Calculated properties

## NaGaO2 [I-42d], Li substituting for Na, 1 in 8
r²SCAN results
median energy of the optical transitions: 10.07 eV